{"formula": "AlBN2", "sg": "Pmma", "xc": "PBE0@PBE", "calculated band gap [eV]": 4.28}
{"formula": "SrPtBr6", "sg": "R-3", "case": "in the SrNiBr6 lattice", "xc": "LDA", "calculated band gap [eV]": 1.26}
{"formula": "PbZrS3", "sg": "Pm-3m", "xc": "TPSS", "calculated band gap [eV]": 0.60}
{"formula": "Ga6PAs5", "sg": "C2", "case": "under uniaxial strain of +3% in the [100] direction, other dimensions fixed", "xc": "GW (G0W0@PBEsol)", "calculated band gap [eV]": 1.05}
{"formula": "La2Co2PbGe3Si2", "sg": "Cm", "xc": "HSE06", "calculated band gap [eV]": 0.00}
{"formula": "Zn3STe2", "sg": "P3m1", "case": "uniaxial strain ∥ [1-100]: +0.5%", "xc": "HSE06", "calculated band gap [eV]": 1.20}
{"formula": "Fe5CoAl2", "sg": "Pbam", "case": "on the lattice of Fe5CoGa2", "xc": "LAK", "calculated band gap [eV]": 0.00}
{"formula": "A15 niobium-three-tin", "sg": "Pm-3n", "case": "biaxially strained by +2% in the (001) plane", "xc": "WC", "calculated band gap [eV]": 0.00, "expt.": "unstrained Nb3Sn (A15, Pm-3n): band gap = 0 eV (a metal, no gap)"}